First-principles data

La2ScFeO6 (P-1), point defect Li(i)^0, 30-atom simulation cell; r²SCAN (remark: not the ground state); calculated widest band gap in the vicinity of the Fermi level 1.182 eV; calculated gap between the highest occupied and lowest unoccupied levels 0.000 eV
Bi2CN17 (P1), closely spaced impurity pair; HSE06+D3(BJ); calculated widest band gap in the vicinity of the Fermi level 1.600 eV; calculated gap between the highest occupied and lowest unoccupied levels 1.600 eV; total spin moment per cell 2 Bohr magnetons; maximum site-projected spin moment 0.491 Bohr magnetons